Computed values

Hf2ON2 in P-3m1, trigonal by r2SCAN → total magnetic moment per atom 0.00 μB/atom
BeIF in Cmc21, orthorhombic by HSE06+D3 → formation energy -1.96 eV per atom